DFT results

Mg2NbN3 in Cmc21 was studied in r²SCAN, where its total magnetic moment per atom equals 0.00 μB per atom.